Calculations on LaCu4Ga (space group Cmmm) with r²SCAN yield a heat of formation of -0.3 eV atom⁻¹.

Calculations on Mg3WO6 (space group Ia-3, #206) with HSE06 yield a V/N of 11 Å3/atom.

With r2SCAN+rVV10, we obtain for GeSi8 (space group P2_1/m, #11) a V/N of 21 Å3/atom.

With r2SCAN+U, we obtain for KNi4O8 (space group R-3m, #166) a heat of formation of -1.0 eV atom⁻¹.

Calculations on CsCo4As12 (space group Im-3, #204) with r²SCAN yield a ρ_calc of 7.15 g/cm3, a cohesive energy of 3.41 eV atom⁻¹ and a total DOS at the Fermi energy of 0.23 per eV per atom.

With r²SCAN, we obtain for La3Mg3Ru2 (space group C2/m, #12) a ρ_calc of 5.57 g/cm3, a decomposition energy ΔEd (compound minus competing phases) of 45 meV per atom, a cohesive energy of 3.89 eV atom⁻¹ and a total DOS at the Fermi energy of 0.80 per eV per atom.

With r2SCAN+rVV10, we obtain for NbInB (space group Cmcm, #63) a net magnetization of 0.0 μB per atom.

Calculations on VSb2 (space group I4/mcm, #140) (treated as non-magnetic) with r²SCAN yield a ρ_calc of 8.11 g/cm3, a cohesive energy of 3.29 eV atom⁻¹ and a total DOS at the Fermi energy of 0.754 per eV per atom.

Calculations on the (10-17) surface of AgGa(CO3)2 (space group R-3) with r2SCAN+rVV10 yield a specific surface energy of 0.7 J/m².

Calculations on WRh (space group Pmma) with r²SCAN yield a net magnetization of 0.0 μB per atom.

Calculations on Rb6IrAu5Sb4 (space group P2/m, #10) with r2SCAN+rVV10 yield a heat of formation of -0.4 eV atom⁻¹.

With r²SCAN, we obtain for Mn4Rh3Te4 (space group I-42m, #121) a maximum local magnetic moment of 4.14 Bohr magnetons, a saturation magnetization of 0.89 T, an absolute value of the spin polarization at EF of 82 % and an energy of the lowest non-ferromagnetic order relative to the ferromagnetic state of 52 meV per magnetic atom.

Calculations on the (0001) surface plane of CsPt3In5Ga (space group R-3m, #166) with r2SCAN+rVV10 yield a work function φ of 2.4 eV.

With r²SCAN, we obtain for NbV2S4 (space group P2_1/m, #11) a net magnetization of 0.0 μB per atom.

With r²SCAN, we obtain for PdAu17In36 (space group P4/mmm, #123) a net magnetization of 0.0 μB per atom.

With r2SCANh, we obtain for Ag16PdTa14WO48 (space group R-3, #148) a calculated band gap of 2.3 eV.

With r²SCAN, we obtain for CuAu2TaS4 (space group P-42m, #111) a V/N of 24 Å3/atom.

With r2SCAN+rVV10, we obtain for Ba2MnNi2 (space group P-3m1, #164) a heat of formation of 0.0 eV atom⁻¹.

Calculations on the (001) surface plane of Ca5In2Pb13 (space group P4/m, #83) with r²SCAN yield a specific surface energy of 0.5 J/m².

Calculations on HfTiO4 (space group P2/c, #13) with r²SCAN yield a modulus of rigidity of 86 GPa and a modulus of elasticity of 225 GPa.

With r²SCAN, we obtain for ZrTaN (space group P4/nmm, #129) (treated as non-magnetic) a ρ_calc of 10.96 g/cm3, a cohesive energy of 7.39 eV atom⁻¹ and a total DOS at the Fermi energy of 0.47 per eV per atom.

With r2SCAN+U, we obtain for K2Ni2Si2O7 (space group P-31m) a modulus of rigidity of 78 GPa and a modulus of elasticity of 197 GPa.

With r²SCAN, we obtain for the (112) surface plane of chalcopyrite BeSnAs2 (remark: may be polar) a specific surface energy of 0.9 J/m².

With r²SCAN, we obtain for the (112) surface of CoSn2 (space group I4/mcm) a work function φ of 4.4 eV.

Calculations on Bi2HgO4 (space group C2/m, #12) with r2SCAN+rVV10 yield a heat of formation of -1.0 eV atom⁻¹.

Calculations on Zr2PS2 (space group R-3m, #166) with r2SCAN+rVV10 yield a ρ_calc of 4.40 g/cm3, a decomposition energy ΔEd (compound minus competing phases) of 36 meV per atom, a cohesive energy of 6.01 eV atom⁻¹ and a total DOS at the Fermi energy of 0.34 per eV per atom.

Calculations on Mg2Ir2Ga (space group I4/mmm, #139) with r²SCAN yield a V/N of 16 Å3/atom.

Calculations on Eu3Ag2 (space group R-3, #148) with r²SCAN yield a heat of formation of -0.3 eV atom⁻¹.

Calculations on Ca2Y2Te5 (space group P-3m1, #164) with r2SCAN+rVV10 yield a V/N of 33 Å3/atom.

Calculations on the (0001) surface plane of Ti2AlN MAX phase with r²SCAN yield a specific surface energy of 2.4 J/m².

With r2SCAN+rVV10, we obtain for Ga3AsSe3 (space group Cm, #8) a heat of formation of -0.6 eV atom⁻¹.

With RPBE, we obtain for the (001) surface of Mn2Co2GeSi (space group P4mm) an adsorption energy of atomic oxygen at the GGA-RPBE level of -0.42 eV, an adsorption energy of atomic carbon at the GGA-RPBE level of 2.60 eV and a ΔE_C* − ΔE_O* (RPBE) of 3.02 eV.